{"formula": "ordered BaMg₀.₅Cd₀.₅As₂", "sg": "I4̄m2, #119", "xc": "hybrid DFT (HSE06)", "remark": "doubtful: it includes the strain energy of another functional's geometry", "formation energy [eV/atom]": -0.84}
{"formula": "W2Co3NiSi6", "sg": "R3m", "xc": "mBEEF", "remark": "doubtful: it includes the strain energy of another functional's geometry", "formation energy [eV/atom]": -0.15}
{"formula": "Ir₂VAl", "sg": "Fm3̄m, #225", "xc": "PET-OMat-S (machine-learned potential)", "formation energy [eV/atom]": -0.56}
{"formula": "RbTlCu₂H₄", "sg": "F4̄3m, #216", "xc": "RPA@r2SCAN", "formation energy [eV/atom]": 0.08}
{"formula": "CaLa₃Au₂Si₂", "sg": "P1, #1", "xc": "SevenNet-l3i5 (machine-learned potential)", "formation energy [eV/atom]": -0.76}
{"formula": "NbMnPtAl", "sg": "F4̄3m, #216", "xc": "DFT (PBEsol)", "formation energy [eV/atom]": -0.39}
{"formula": "RbInBiH", "sg": "P3m1, #156", "xc": "DFT (LDA)", "formation energy [eV/atom]": -0.29}
{"formula": "GeBiS", "sg": "C2/m", "xc": "SCAN+rVV10", "remark": "doubtful: it includes the strain energy of another functional's geometry", "formation energy [eV/atom]": -0.14}
{"formula": "ZrRuSi", "sg": "P21/m", "xc": "DFT (PBEsol)", "formation energy [eV/atom]": -0.92}
{"formula": "LaGd₂SnO", "sg": "P4/mmm, #123", "xc": "SevenNet-0 (machine-learned potential)", "remark": "not the ground state", "formation energy [eV/atom]": -1.59}
{"formula": "Hf₂NiRh", "sg": "P4/mmm, #123", "xc": "DFT (r2SCAN)", "formation energy [eV/atom]": -0.66}
{"formula": "PbMgSSe", "sg": "R3̄m, #166", "xc": "AM05", "remark": "doubtful: it includes the strain energy of another functional's geometry", "formation energy [eV/atom]": -0.92}
{"formula": "HfRuFeGe", "sg": "F-43m", "xc": "MACE-MPA-0 (machine-learned potential)", "formation energy [eV/atom]": -0.45}
{"formula": "CeFe2Ga3", "sg": "P6/mmm", "xc": "DFT (PBEsol)", "remark": "doubtful", "formation energy [eV/atom]": -0.31}
{"formula": "Co₇NiGe₄", "sg": "C2/m, #12", "xc": "hybrid DFT (HSE06)", "remark": "doubtful: the cell isn't fully relaxed", "formation energy [eV/atom]": -0.10}
{"formula": "YCuF6", "sg": "R-3m", "xc": "BLYP", "remark": "doubtful", "formation energy [eV/atom]": -2.83}